[BEEF-vdW] Y2CoCrO6 [R-3, No. 148]: calculated band gap Eg = 0.72 eV
[r²SCAN+D3(BJ)] AsNS2Cl6 [Immm], on the lattice of SbNS2Cl6: directionally averaged hole effective mass (harmonic mean) = 1.514 m_0
[GW (G0W0@HSE06)] W2MoSe6 [P-6m2, No. 187], +1.5% biaxial (0001) strain at constant perpendicular cell length: calculated Eg^dir = 1.937 eV
[MACE-MPA-0 (machine-learned potential)] Pd6Cd [R-3] (remark: without LO-TO splitting): ω_max(Γ) = 188 cm⁻¹